Computed values

According to r²SCAN, Sn3ZnNi4Ca2 (P-4m2, no. 115) has an ε_2^inter(0.5 eV) of 76, an ε_2^inter(0.75 eV) of 39, an ε_2^inter(1 eV) of 26, an ε_2^inter(1.25 eV) of 17, an ε_2^inter(1.5 eV) of 16 and an ε_2^inter(2 eV) of 11. According to r²SCAN, InZn4Ca2Ge3 (P-4m2, no. 115) has an ε_2^inter(0.5 eV) of 15, an ε_2^inter(0.75 eV) of 14, an ε_2^inter(1 eV) of 20, an ε_2^inter(1.25 eV) of 16, an ε_2^inter(1.5 eV) of 17 and an ε_2^inter(2 eV) of 21. At the r²SCAN level, Rh3ZrMg2 (P-3m1, no. 164) shows an ε_2^inter(3 eV) of 12 and an ε_2^inter(5 eV) of 8.9. According to r²SCAN+rVV10, Bi2Ca (I41/amd, no. 141) has an ε_2^inter(3 eV) of 10 and an ε_2^inter(5 eV) of 5.4. According to r²SCAN, Au2Ni7 (P-31m, no. 162) has an ε_2^inter(0.5 eV) of 85, an ε_2^inter(0.75 eV) of 46, an ε_2^inter(1 eV) of 33, an ε_2^inter(1.25 eV) of 26, an ε_2^inter(1.5 eV) of 27 and an ε_2^inter(2 eV) of 17. According to r²SCAN, FeRhPt (Cmcm) has an ε_2^inter(3 eV) of 17 and an ε_2^inter(5 eV) of 5.6. At the r²SCAN level, Pd4Rh2W (C2/m, no. 12) shows an ε_2^inter(0.5 eV) of 150, an ε_2^inter(0.75 eV) of 92, an ε_2^inter(1 eV) of 75, an ε_2^inter(1.25 eV) of 61, an ε_2^inter(1.5 eV) of 44 and an ε_2^inter(2 eV) of 37. At the r²SCAN level, Au2La3Si3 (Cmcm, no. 63) shows an ε_2^inter(0.5 eV) of 41, an ε_2^inter(0.75 eV) of 32, an ε_2^inter(1 eV) of 21, an ε_2^inter(1.25 eV) of 17, an ε_2^inter(1.5 eV) of 19 and an ε_2^inter(2 eV) of 16. At the r²SCAN+rVV10 level, SnY4AsTe2 (P2/m, no. 10) shows an ε_2^inter(0.5 eV) of 2.1, an ε_2^inter(0.75 eV) of 2.1, an ε_2^inter(1 eV) of 3.0, an ε_2^inter(1.25 eV) of 6.2, an ε_2^inter(1.5 eV) of 8.4 and an ε_2^inter(2 eV) of 8.8. According to r²SCAN, Pt2ScGe (Cmcm, no. 63) has an ε_2^inter(0.5 eV) of 9.5, an ε_2^inter(0.75 eV) of 13, an ε_2^inter(1 eV) of 20, an ε_2^inter(1.25 eV) of 15, an ε_2^inter(1.5 eV) of 16 and an ε_2^inter(2 eV) of 21. At the r²SCAN level, Zn2Ni5B2 (Cmce, no. 64) shows an ε_2^inter(3 eV) of 12 and an ε_2^inter(5 eV) of 10. According to r²SCAN, Hf2PdGa (Amm2) has an ε_2^inter(3 eV) of 11 and an ε_2^inter(5 eV) of 10. At the r²SCAN level, NiBaSi (P213, no. 198) shows an ε_2^inter(0.5 eV) of 20, an ε_2^inter(0.75 eV) of 24, an ε_2^inter(1 eV) of 25, an ε_2^inter(1.25 eV) of 25, an ε_2^inter(1.5 eV) of 15 and an ε_2^inter(2 eV) of 25. At the r²SCAN level, Pd3Y2Ge4 (Cmce, no. 64) shows an ε_2^inter(0.5 eV) of 84, an ε_2^inter(0.75 eV) of 56, an ε_2^inter(1 eV) of 40, an ε_2^inter(1.25 eV) of 32, an ε_2^inter(1.5 eV) of 26 and an ε_2^inter(2 eV) of 19. At the r²SCAN level, AgPd5Ca6 (Cmmm, no. 65) shows an ε_2^inter(0.5 eV) of 20, an ε_2^inter(0.75 eV) of 36, an ε_2^inter(1 eV) of 65, an ε_2^inter(1.25 eV) of 42, an ε_2^inter(1.5 eV) of 18 and an ε_2^inter(2 eV) of 6.3. According to r²SCAN, Al3IrRh2 (P4/mmm, no. 123) has an ε_2^inter(0.5 eV) of 21, an ε_2^inter(0.75 eV) of 23, an ε_2^inter(1 eV) of 23, an ε_2^inter(1.25 eV) of 21, an ε_2^inter(1.5 eV) of 18 and an ε_2^inter(2 eV) of 14.